GaSc4N5 (I-4m2, No. 119) by PBEsol => elastic tensor component C13 133.5 GPa, elastic tensor component C33 195.5 GPa, elastic tensor component C44 65.98 GPa, VRH Poisson's ratio 0.359, longitudinal wave velocity of the polycrystalline aggregate 7.466 km/s, speed of sound (shear waves, polycrystal) 3.500 km/s
LuFeC2 (P4/nmm) by r2SCAN => elastic tensor component C13 36.54 GPa, elastic tensor component C33 338.9 GPa, elastic tensor component C44 71.38 GPa, maximum spin magnetic moment on a single atom 2.212 μB, VRH Poisson's ratio 0.228, longitudinal wave velocity of the polycrystalline aggregate 5.438 km/s